compound  space group  functional  formation energy [eV/atom]
monoclinic CsRb2Cr3Se6  Cm, no. 8  PET-OMat-S (machine-learned potential)  -0.78